DFT results

formula & symmetry & case & method & result \\
\hline
monoclinic SrHOBr & C2/m, no. 12 & (010) slab, 6.4 Å slab & hybrid DFT (HSE06) & specific surface energy 0.40 J m-2 \\
cubic MgLa₂Al & Fm-3m, no. 225 & (110) slab, 13.5 Å slab & r²SCAN+SOC & workfunction 3.30 eV \\